TlGaSSe (P-6m2) by SevenNet-l3i5+D3(BJ) (machine-learned potential) (remark: doubtful: it relaxed to a cell whose proportions differ from the given one's by over 8%) => volume 29 A^3/atom
M'-YTaO4 (P2/c), -1% uniaxial strain along [010] by PET-OMat-S (machine-learned potential) => strain-induced change in total energy 0.408 meV atom⁻¹, uniaxial tensile stress (negative in compression) -1.093 GPa